B1 silver bromide, 1 GPa / GFN1-xTB (tight binding) / calculated min. direct gap 3.119 eV [expt.: AgBr (phase not stated) at ambient pressure: smallest direct gap = 4.44 eV (4.2 K, exciton peak plus binding energy, optical absorption)]
Al2Ga4P3As3 (Pm, no. 6) / DFT (PBE) / calculated min. direct gap 1.285 eV
TiSnSr2O6 (P4/mmm, no. 123) / PW91 / calculated min. direct gap 2.315 eV
Na2Te (Fm-3m) / PW91 / calculated min. direct gap 2.050 eV